YPSe2S2 (P-1, no. 2); DFT-r2SCAN; r²SCAN energy gap without spin-orbit interaction: 1.79 eV
Na2LaInCl6 (R3, no. 146); DFT-r2SCAN; r²SCAN energy gap without spin-orbit interaction: 3.52 eV
Sr2NiZrO6 (Fm-3m, no. 225); DFT-r2SCAN; r²SCAN energy gap without spin-orbit interaction: 1.08 eV
C14H15BrO3 (P2_1, no. 4); DFT-r2SCAN; r²SCAN energy gap without spin-orbit interaction: 3.07 eV
HgWO4 (C2/c, no. 15); DFT-r2SCAN; r²SCAN energy gap without spin-orbit interaction: 2.72 eV
Ti(NO3)4 (P21/c); DFT-r2SCAN; r²SCAN energy gap without spin-orbit interaction: 3.32 eV
CaHg4F10 (I4/m); DFT-r2SCAN; r²SCAN energy gap without spin-orbit interaction: 2.14 eV
ZnGaAlTe4 (I-4, no. 82); DFT-r2SCAN; r²SCAN energy gap without spin-orbit interaction: 1.52 eV
TiSnO4 (I-4m2); DFT-r2SCAN; r²SCAN energy gap without spin-orbit interaction: 2.77 eV
C10H11ClO2 (P-1, no. 2); DFT-r2SCAN; r²SCAN energy gap without spin-orbit interaction: 3.23 eV
ordered Cs0.5Rb0.5YbBi (P4mm, no. 99); DFT-r2SCAN; r²SCAN energy gap without spin-orbit interaction: 0.18 eV
C9H14O6 (P21); DFT-r2SCAN; r²SCAN energy gap without spin-orbit interaction: 4.69 eV
TlH4Cl (C2/m, no. 12); DFT-r2SCAN; r²SCAN energy gap without spin-orbit interaction: 3.33 eV
Li2TlBiBr6 (R-3, no. 148); DFT-r2SCAN; r²SCAN energy gap without spin-orbit interaction: 3.17 eV
C12H13ClN2O4 (P2_1, no. 4); DFT-r2SCAN; r²SCAN energy gap without spin-orbit interaction: 3.09 eV
AlThSbO6 (P312); DFT-r2SCAN; r²SCAN energy gap without spin-orbit interaction: 4.55 eV
Tl2HgSnI4 (C2/m, no. 12); DFT-r2SCAN; r²SCAN energy gap without spin-orbit interaction: 1.55 eV
RaGeF6 (R-3, no. 148); DFT-r2SCAN; r²SCAN energy gap without spin-orbit interaction: 7.06 eV
K2HgF4 (Fdd2, no. 43); DFT-r2SCAN; r²SCAN energy gap without spin-orbit interaction: 3.06 eV
TlCdCl2F (P2_1/m, no. 11); DFT-r2SCAN; r²SCAN energy gap without spin-orbit interaction: 4.03 eV
Si2H6S (Pbcn, no. 60); DFT-r2SCAN; r²SCAN energy gap without spin-orbit interaction: 4.94 eV
Ba2SrWO6 (I4/m); DFT-r2SCAN; r²SCAN energy gap without spin-orbit interaction: 3.39 eV
CsTlAg2F6 (R3, no. 146); DFT-r2SCAN; r²SCAN energy gap without spin-orbit interaction: 1.10 eV
Y2SbH3 (C2/m, no. 12); DFT-r2SCAN; r²SCAN energy gap without spin-orbit interaction: 0.40 eV
C20H18N4O4 (P-1, no. 2); DFT-r2SCAN; r²SCAN energy gap without spin-orbit interaction: 2.78 eV
AgIBr2 (C2/m); DFT-r2SCAN; r²SCAN energy gap without spin-orbit interaction: 0.62 eV
LiIn4Cl5 (I4/m, no. 87); DFT-r2SCAN; r²SCAN energy gap without spin-orbit interaction: 2.10 eV
NaIn2AcBr6 (R3, no. 146); DFT-r2SCAN; r²SCAN energy gap without spin-orbit interaction: 3.70 eV
Ba2ThO4 (Pbam, no. 55); DFT-r2SCAN; r²SCAN energy gap without spin-orbit interaction: 3.58 eV
Rb2PdBr3Cl (Amm2, no. 38); DFT-r2SCAN; r²SCAN energy gap without spin-orbit interaction: 1.54 eV
La3BO3N2 (Pnma, no. 62); DFT-r2SCAN; r²SCAN energy gap without spin-orbit interaction: 1.50 eV
ZrSn2F8 (C2/m); DFT-r2SCAN; r²SCAN energy gap without spin-orbit interaction: 4.17 eV